DFT results

homoepitaxial growth of Pd on Pd(100) strained by −2%, at 368 K and a flux of 0.001 ML s⁻¹ was studied in VASP (PBE), where its terrace migration barrier equals 0.698 eV, its log10 of the island density in cm⁻² equals 12.24, its share of the seed surface remaining bare after 1 ML of growth equals 32.5 % and its fraction of atoms intermixed into the seed by exchange equals 0.0 %.